{"compound": "gas-phase dissociation MgCp(vinyl) → MgCp + C2H3", "method": "r2SCAN-D4//ωB97X-D3(BJ)", "remark": "not checked against measurements", "bond dissociation energy (BDE) at 0 K [eV]": 2.80}
{"compound": "O atom in an interstitial position near the boundary between orthorhombic Hf₀.₅Zr₀.₅O₂(100) and amorphous SiO₂", "system": "1.6 Å into the orthorhombic Hf0.5Zr0.5O2 from interface 2, bonded to 2 Hf + 1 O + 1 Zr at charge +2, bonded to 1 Hf + 2 Zr at charge -2", "method": "TASK", "remark": "one site in one model; shallow levels aren't counted; includes a wider rearrangement of the stack; the defect moves or rebonds away from this site", "lowest-formation-energy charge state at the VBM of orthorhombic Hf₀.₅Zr₀.₅O₂ [e]": 1, "q_stable at EF = E_CBM of orthorhombic Hf₀.₅Zr₀.₅O₂ [e]": -2}
{"compound": "polar orthorhombic (Pca21) Hf0.5Zr0.5O2 with Y on 9.38% of the cation sites and V on 9.38% of the cation sites", "system": "stress-free, one quasi-random Hf13Zr13Y3V3O64 cell, single domain, axis 1 the long one and 3 along the polarization as counted from fluorite", "method": "r2SCAN+rVV10", "remark": "the polar phase is strongly distorted", "elastic constant C33 without internal-strain relaxation [GPa]": 436}
{"compound": "Ti2CN", "space_group": "I41/amd", "system": "Fe migration by the vacancy mechanism, an ordered alloy, on Ti's site, paired with a vacancy of Ti", "method": "DFT-r2SCAN", "Bader charge on Fe at the saddle point [e]": 0.97, "magnetic moment of Fe at the transition state [μ_B]": 2.68, "V_rel (saddle point) [Å^3]": 4.1, "minimum Fe-C distance at the transition state [angstrom]": 1.98, "minimum Fe-N distance at the transition state [angstrom]": 1.99, "minimum Fe-Ti distance at the transition state [angstrom]": 2.48}
{"compound": "monoclinic ZrO₂", "space_group": "P2₁/c", "system": "W at the Zr position (WZr), charge 0, spin 1, about C1 symmetry, nucleus: O with 1 W at 2.15 Å and 3 Zr at 2.16 to 2.27 Å, 2.15 Å from the atom with the most spin", "method": "DD-PBE0 on HSE06 geometries", "isotropic hyperfine parameter a for ¹⁷O [MHz]": 0.68, "¹⁷O anisotropic HFCC A_aniso (A∥ = A_iso + 2A_aniso) [MHz]": 2.11, "¹⁷O quadrupole coupling constant [MHz]": -1.96, "atomic spin population (Voronoi partitioning) [electrons]": 0.062}
{"compound": "ferroelectric LiNbO₃", "space_group": "R3c", "system": "Ag at the Li position (AgLi)", "method": "G₀W₀@r2SCAN + r2SCAN relaxation energies", "remark": "less sure for a partly filled d or f shell; a charge may not be stable; the host's gap is unsure; not converged with the cell's size; not checked against measurements", "(4+/3+) thermodynamic transition level above the valence band edge [eV]": 1.06, "(1+/0) thermodynamic transition level above the valence band edge [eV]": 1.87}
{"compound": "In-Ga-Zn oxide (amorphous, 2:1:1 metal atomic ratio)", "system": "In atom (bonded to 5 O and 1 H; to 6 O without the defect; 1.97 Å from the defect) at an O vacancy holding one H (charge +1; as H on metal; the missing O was bonded to 1 In, 2 Ga and 1 Zn; nearest metals Ga at 1.8 Å, Zn at 1.8 Å, In at 2.2 Å, Ga at 2.9 Å and In at 3.7 Å)", "method": "DFT-r2SCAN", "remark": "such values missed their lab check, which had only other elements; a learned potential made the glass", "indium-115 quadrupolar coupling C_Q [MHz]": 224, "quadrupole asymmetry parameter η": 0.31}
{"compound": "monoclinic Ga₂O₃ (β phase, C2/m) with a substitutional La density of 6.3×10²⁰/cm³ (1.67% of the Ga lattice sites)", "system": "r2SCAN cell dimensions of the dopant-free crystal, periodic neutral dopants on 6-coordinate sites with O ligands, spin-orbit effects excluded", "method": "DFT-r2SCAN", "remark": "not checked against measurements", "zone-folding-corrected conduction-band group velocity relative to the undoped band's, at the Fermi level that one electron per dopant would give": 0.99, "spectral weight of the unfolded conduction band at the level corresponding to one electron per dopant [%]": 96, "La character of the conduction band at the Fermi level corresponding to one electron per dopant [%]": 0.2, "projected weight of the undoped conduction band on the atom to be replaced, at the level one electron per dopant would reach [%]": 0.9}